DFT results

- CuF<sub>6</sub>Fr<sub>2</sub> [Fm-3m, #225], neutral F self-interstitial (F<sub>i</sub>), 36-atom cell, chemical potentials of the pure elements: r2SCAN+rVV10 (remark: doubtful: the cells may differ in a second way, such as a distortion that only some of them made, so their differences needn't come from the stated change) formation enthalpy 0.34 eV